First-principles data

With DFT-r2SCAN, we obtain for Pd₂Pt₃Cu (P-3m1) a Pd local moment of 0.31 μ_B and a Cu local moment of 0.05 μ_B.
With r2SCAN+rVV10, we obtain for KPbSb (P63mc) a theoretical energy gap of 0.50 eV.
With DFT-r2SCAN, we obtain for Hf3Rh2Si3 (Cmcm) an ε″ (interband, 0.5 eV) of 48, an ε″ (interband, 0.75 eV) of 27, an ε″ (interband, 1 eV) of 18, an ε″ (interband, 1.25 eV) of 20, an ε″ (interband, 1.5 eV) of 20 and an ε″ (interband, 2 eV) of 18.
Calculations on AcAl₃(BO₃)₄ (R32) with DFT-r2SCAN yield a VB1–VB2 splitting of 0.38 eV.
With DFT-r2SCAN, we obtain for Ca2ZnO3 (Immm) a C44 of 71.3 GPa, a C55 of 3.9 GPa and a C66 of 77.8 GPa.
With DFT-r2SCAN, we obtain for PdSc2NpO8 (Cmmm) a ΔH_f of -2.69 eV atom⁻¹.
Calculations on ZrAgZn (P6₃/mmc) with DFT-r2SCAN yield a theoretical energy gap of 0.00 eV.
Calculations on Ir₂ZnIn₄ (R-3m) with DFT-r2SCAN yield a real part ε_1 of the complex permittivity for 633 nm light of -5.7 and an imaginary part of the dielectric function at 633 nm of 17.